{"compound": "MgZnO2", "space_group": "Cmmm", "system": "(010) surface, 7.7 Å film", "method": "DFT (LDA)", "mean distance to the nearest neighbour [Å]": 1.883, "distance between the film's outermost nuclei [Å]": 6.823, "shortest distance between two atoms [Å]": 1.871}
{"compound": "zirconium(III) nitride (ZrN)", "space_group": "#194", "system": "(10-10)-oriented surface, 5.5 Å film", "method": "DFT (PBEsol)", "mean distance to the nearest neighbour [Å]": 2.188, "distance between the film's outermost nuclei [Å]": 4.045, "shortest distance between two atoms [Å]": 2.168}
{"compound": "Pt2SSe3", "space_group": "#10", "system": "nanosheet, 1 layer", "method": "PBE+D3(BJ)", "mean distance to the nearest neighbour [Å]": 2.458, "height between the outermost atoms [Å]": 7.574, "lattice constant a [Å]": 3.682, "lattice constant b [Å]": 6.380}
{"compound": "W", "system": "(110) film, about 11 Å thick, with Ag for the outermost W", "method": "DFT (PBE)", "mean distance to the nearest neighbour [Å]": 2.735, "height between the outermost atoms [Å]": 9.204, "distance from a replaced site to the nearest atom of the rest of the film [Å]": 2.879}
{"compound": "TaNb3AsP3 (010) surface", "space_group": "#8", "system": "8.4 Å film", "method": "DFT (PBEsol)", "mean distance to the nearest neighbour [Å]": 2.469, "distance between the film's outermost nuclei [Å]": 7.024, "shortest distance between two atoms [Å]": 2.381}
{"compound": "PbTe", "system": "(001) film, about 10 Å thick, with Cd for the outermost Pb", "method": "DFT (PBEsol)", "mean distance to the nearest neighbour [Å]": 3.062, "height between the outermost atoms [Å]": 6.434, "distance from a replaced site to the nearest atom of the rest of the film [Å]": 2.909}
{"compound": "LiMg2 (10-10) surface", "space_group": "#164", "system": "10.9 Å film", "method": "DFT (PBEsol)", "mean distance to the nearest neighbour [Å]": 3.048, "distance between the film's outermost nuclei [Å]": 9.003, "shortest distance between two atoms [Å]": 2.993}
{"compound": "Sb4Se3S3", "system": "nanosheet", "method": "DFT (PBE)", "mean distance to the nearest neighbour [Å]": 2.580, "height between the outermost atoms [Å]": 5.545, "lattice constant a [Å]": 7.884, "lattice constant b [Å]": 10.99, "mean distance from S to its nearest neighbour [Å]": 2.530, "mean distance from Se to its nearest neighbour [Å]": 2.690}
{"compound": "NaBiSeTe (11-20) surface", "space_group": "#160", "system": "6.5 Å film", "method": "DFT (PBE)", "mean distance to the nearest neighbour [Å]": 2.871, "distance between the film's outermost nuclei [Å]": 4.572, "shortest distance between two atoms [Å]": 2.608}
{"compound": "CsCl-type MgDy (110) surface", "system": "5.3 Å film", "method": "DFT (PBEsol)", "mean distance to the nearest neighbour [Å]": 3.227, "distance between the film's outermost nuclei [Å]": 3.268, "shortest distance between two atoms [Å]": 3.227}
{"compound": "Sr", "system": "(311) film, about 8 Å thick, with Ca for the outermost Sr", "method": "DFT (PBEsol)", "mean distance to the nearest neighbour [Å]": 3.879, "height between the outermost atoms [Å]": 6.422, "distance from a replaced site to the nearest atom of the rest of the film [Å]": 3.625}
{"compound": "beta-trigermanium tetranitride (0001) surface", "space_group": "#176", "system": "7.7 Å film", "method": "DFT (PBEsol)", "mean distance to the nearest neighbour [Å]": 1.798, "distance between the film's outermost nuclei [Å]": 6.847, "shortest distance between two atoms [Å]": 1.727}
{"compound": "wurtzite indium monoantimonide (11-20) surface", "system": "9.4 Å film", "method": "DFT (PBE)", "mean distance to the nearest neighbour [Å]": 2.847, "distance between the film's outermost nuclei [Å]": 7.557, "shortest distance between two atoms [Å]": 2.832}
{"compound": "MoReS2Te2", "space_group": "Imm2", "system": "(110) surface, 5.1 Å film", "method": "DFT (PBE)", "mean distance to the nearest neighbour [Å]": 2.484, "distance between the film's outermost nuclei [Å]": 3.942, "shortest distance between two atoms [Å]": 2.323}
{"compound": "HfN", "space_group": "P63/mmc", "system": "(10-10) surface, 10.8 Å film", "method": "DFT (PBEsol)", "mean distance to the nearest neighbour [Å]": 2.206, "distance between the film's outermost nuclei [Å]": 9.483, "shortest distance between two atoms [Å]": 2.162}
{"compound": "Sc2InN3 (10-10) surface", "space_group": "#164", "system": "11.2 Å film", "method": "DFT (PBEsol)", "mean distance to the nearest neighbour [Å]": 2.118, "distance between the film's outermost nuclei [Å]": 10.05, "shortest distance between two atoms [Å]": 1.986}
{"compound": "orthorhombic TiNiSi", "space_group": "Pnma", "system": "(100) surface, 12.2 Å film", "method": "DFT (PBEsol)", "mean distance to the nearest neighbour [Å]": 2.362, "distance between the film's outermost nuclei [Å]": 11.84, "shortest distance between two atoms [Å]": 2.219}
{"compound": "GaAlTe2", "space_group": "#156", "system": "nanosheet, 1 layer", "method": "PBE+D3(BJ)", "mean distance to the nearest neighbour [Å]": 2.584, "height between the outermost atoms [Å]": 5.071, "lattice constant a [Å]": 4.064}
{"compound": "B27 titanium monosilicide (001) surface", "system": "9.9 Å film", "method": "DFT (LDA)", "mean distance to the nearest neighbour [Å]": 2.427, "distance between the film's outermost nuclei [Å]": 9.031, "shortest distance between two atoms [Å]": 2.347}
{"compound": "scheelite-type sodium rhenate(VII)", "system": "(001)-oriented surface, 8.7 Å film", "method": "DFT (r2SCAN)", "mean distance to the nearest neighbour [Å]": 1.863, "distance between the film's outermost nuclei [Å]": 7.816, "shortest distance between two atoms [Å]": 1.731}
{"compound": "GaInPSb (11-20) surface", "space_group": "#160", "system": "6.4 Å film", "method": "DFT (PBEsol)", "mean distance to the nearest neighbour [Å]": 2.463, "distance between the film's outermost nuclei [Å]": 4.885, "shortest distance between two atoms [Å]": 2.308}
{"compound": "NiCu2Al4", "space_group": "R3m", "system": "(11-20) surface, 6.9 Å film", "method": "DFT (PBE)", "mean distance to the nearest neighbour [Å]": 2.528, "distance between the film's outermost nuclei [Å]": 5.721, "shortest distance between two atoms [Å]": 2.328}
{"compound": "Co2NiSi6", "space_group": "P-3m1", "system": "(10-10) surface, 6.6 Å film", "method": "DFT (PBE)", "mean distance to the nearest neighbour [Å]": 2.286, "distance between the film's outermost nuclei [Å]": 5.395, "shortest distance between two atoms [Å]": 2.270}
{"compound": "B27-titanium monoboride (001) surface", "system": "4.5 Å film", "method": "DFT (PBEsol)", "mean distance to the nearest neighbour [Å]": 1.959, "distance between the film's outermost nuclei [Å]": 3.308, "shortest distance between two atoms [Å]": 1.748}
{"compound": "strontium hafnium oxide (SrHfO3)", "space_group": "#62", "system": "(100)-oriented surface, 5.8 Å film", "method": "DFT (PBEsol)", "mean distance to the nearest neighbour [Å]": 2.068, "distance between the film's outermost nuclei [Å]": 4.735, "shortest distance between two atoms [Å]": 1.928}
{"compound": "zinc tin trioxide (ZnSnO3)", "space_group": "#12", "system": "(100)-oriented surface, 12.6 Å film", "method": "DFT (PBE)", "mean distance to the nearest neighbour [Å]": 1.980, "distance between the film's outermost nuclei [Å]": 10.65, "shortest distance between two atoms [Å]": 1.926}
{"compound": "ruthenia (RuO2)", "space_group": "#136", "system": "(001)-oriented surface, 4.7 Å film", "method": "DFT (PBE)", "mean distance to the nearest neighbour [Å]": 1.880, "distance between the film's outermost nuclei [Å]": 2.984, "shortest distance between two atoms [Å]": 1.856}
{"compound": "HfZrCN (11-20) surface", "space_group": "#156", "system": "6.4 Å film", "method": "DFT (PBEsol)", "mean distance to the nearest neighbour [Å]": 2.134, "distance between the film's outermost nuclei [Å]": 4.776, "shortest distance between two atoms [Å]": 2.075}
{"compound": "Si2CGe (11-20) surface", "space_group": "#156", "system": "5.2 Å film", "method": "DFT (PBE)", "mean distance to the nearest neighbour [Å]": 2.004, "distance between the film's outermost nuclei [Å]": 4.656, "shortest distance between two atoms [Å]": 1.801}
{"compound": "titanium(III) oxide chloride (TiOCl)", "space_group": "#59", "system": "nanosheet, 1 layer", "method": "PBE+D3(BJ)", "mean distance to the nearest neighbour [Å]": 2.133, "height between the outermost atoms [Å]": 5.020, "lattice constant a [Å]": 3.214, "lattice constant b [Å]": 3.987}
{"compound": "elemental lithium (Li)", "system": "thin (110)-oriented layer, about 7 Å thick, with Ag for the outermost Li", "method": "DFT (PBE)", "mean distance to the nearest neighbour [Å]": 2.644, "height between the outermost atoms [Å]": 4.018, "distance from a replaced site to the nearest atom of the rest of the film [Å]": 2.644}
{"compound": "B3 magnesium monoxide (110) surface", "system": "6.4 Å film", "method": "DFT (LDA)", "mean distance to the nearest neighbour [Å]": 1.893, "distance between the film's outermost nuclei [Å]": 4.707, "shortest distance between two atoms [Å]": 1.859}